Formula; System; Functional; Remark; Result
amorphous SiO2 with 4.1 OH per 100 Å² of surface; "reaction O-H* + Zr(NMe2)4 → O-Zr(NMe2)3* + HNMe2 (Zr(NMe2)4 = tetrakis(dimethylamido)zirconium) at a full inhibitor layer of (dimethylamino)trimethylsilane (bound by SiMe3(NMe2) + H* → SiC3H9* + C2H7N; 2.8 per nm²), less one molecule per cell,, 1.45 nm² surface unit cell"; r2SCAN+rVV10; "not checked against measurements; from a constrained structure, not a true saddle; one patch of a glass that a learned potential made; the slab has a lower form"; "ETS relative to the separated reactants -0.61 eV; activation barrier from the adsorbed state 0.16 eV"
a-Si3N4 with an areal density of 4.3 per nm² for NH2 and 4.3 per nm² for NH; "reaction Mo(CO)6 → MoC6O6(NH2)* (in which the surface's Si-N bond parts, with what it took from the surface in brackets) at a full inhibitor layer of acetic acid (bound by AcOH + NH2* → C2H3O2* + NH3; 4.3 per nm²), less one molecule per cell,, 1.16 nm² surface unit cell"; r2SCAN+rVV10; "not checked against measurements; its edge-sharing tetrahedra may be unusually reactive; one patch of a glass that a learned potential made; the slab has a lower form"; "ETS relative to the separated reactants 0.94 eV; activation barrier from the adsorbed state 1.57 eV; ΔETS, inhibited minus uninhibited surface, each at its best site -0.05 eV; ΔE_rxn (separated reactants → adsorbed products) -0.73 eV"
amorphous Al2O3 with 7.2 OH per 100 Å² of surface; "reaction [C2H3O2]* + AlMe2(OiPr) → Me* + [C2H3O2]AlMe(OiPr)* (AlMe2(OiPr) = isopropoxodimethylaluminium) at a full inhibitor layer of acetic acid (bound by AcOH + OH* → C2H3O2* + H2O; 5.4 per nm²), 1.11 nm² surface unit cell"; r2SCAN+rVV10; "not checked against measurements; one patch of a glass that a learned potential made; the reference layer relaxed to a lower form; the slab has a lower form"; "ETS relative to the separated reactants 0.68 eV; activation barrier from the adsorbed state 2.20 eV; ΔE_rxn (separated reactants → adsorbed products) 0.11 eV"
bare W(110) surface; "reaction Hf(NMe2)4 → Hf(NMe2)3* + NMe2* (Hf(NMe2)4 = tetrakis(dimethylamido)hafnium) at a full inhibitor layer of 1-hexyne (bound by BuCCH → C6H9* + ½ H2; 5.4 per nm²), 1.48 nm² surface unit cell"; optB88-vdW//r2SCAN+rVV10; "not checked against measurements; from a constrained structure, not a true saddle"; "ETS relative to the separated reactants 5.19 eV; activation barrier from the adsorbed state 6.04 eV; ΔETS, inhibited minus uninhibited surface, each at its best site 8.16 eV"
bare Ru(0001) surface; "reaction C4H7O* + H2O → butanal + OH* at a full inhibitor layer of butanal (bound by butanal → C4H7O* + ½ H2; 3.8 per nm²), 1.57 nm² surface unit cell"; optB88-vdW//r2SCAN+rVV10; r2SCAN+rVV10 missed its lab check on layers' densities and losses; "ETS relative to the separated reactants 0.21 eV; ΔE_rxn (separated reactants → adsorbed products) -0.02 eV; ΔE, separated reactants → separated products 0.58 eV; energy of desorption of the volatile product 0.60 eV"
amorphous HfO2 with 6.7 OH per 100 Å² of surface; "reaction O-H* + Hf(MeCp)2Me2 → O-Hf(MeCp)Me2* + MeCpH (Hf(MeCp)2Me2 = dimethylbis(methylcyclopentadienyl)hafnium) at a full inhibitor layer of butanethiol (bound by BuSH + OH* → C4H9S* + H2O; 3.3 per nm²), 1.19 nm² surface unit cell"; r2SCAN+rVV10; "not checked against measurements; a higher saddle may lie on the way; a surface atom is drawn up, over an unknown barrier; an unconfirmed saddle; one patch of a glass that a learned potential made"; "ETS relative to the separated reactants 2.24 eV; activation barrier from the adsorbed state 3.05 eV; ΔETS, inhibited minus uninhibited surface, each at its best site 2.29 eV"
bare Mo(110) surface; "reaction MoOCl4 → MoOCl3* + Cl* at a full inhibitor layer of acetylacetone (enol) (bound by Hacac → C5H7O2* + ½ H2; 3.3 per nm²), 1.54 nm² surface unit cell"; rev-vdW-DF2//r2SCAN+rVV10; "not checked against measurements; an unconfirmed saddle"; ETS relative to the separated reactants -0.61 eV
bare TiN(100); "reaction [C6H5N]H* + MoCp2H2 → [C6H5N]MoH(C5H5)2* + H2 (MoCp2H2 = bis(cyclopentadienyl)dihydridomolybdenum) at a full inhibitor layer of aniline (bound by aniline → C6H6N* + ½ H2; 4.5 per nm²), less one molecule per cell,, 1.78 nm² cell"; optB88-vdW//r2SCAN+rVV10; "not checked against measurements; a higher saddle may lie on the way; a spectator ligand has slipped on or left its metal; an unconfirmed saddle"; "ETS relative to the separated reactants 2.94 eV; activation barrier from the adsorbed state 3.65 eV"